{"compound": "rhombohedral KNbO3", "space_group": "R3m", "system": "+0.8% biaxial strain in the (11-20) plane", "method": "DFT (PBEsol)", "strain-induced change in total energy [meV/atom]": 1.076, "avg. in-plane stress (+ = tension) [GPa]": 1.933}